Simulation summary

Compound; Space group; System; observed; Method; Result
NiAs-type TiS (11-20); -; 8.0 Å film; -; mBEEF; DOS within ~0.2 eV of EF 0.732 states/eV per atom
Ru5AuGa6; No. 71; neutral Ru-site vacancy (VRu) (site 1 of 3), 24-atom cell; -; DFT-HSE06; DOS within ~0.4 eV of EF 0.274 states/eV per atom
In4GaP5; I-4; neutral P-on-In antisite, 30-atom cell; undoped Ga0.2In0.8P (alloy, F-43m): band gap 1.54 eV (single crystal, 300 K, direct, absorption); DFT-HSE06; "calculated largest Eg near the Fermi energy 0.829 eV; calculated HOMO-LUMO gap 0.829 eV"
Ba2Pt8As; No. 8; Sr on the Ba site (SrBa), 1 in 6; -; DFT-PBEsol; substitutional energy -0.14 eV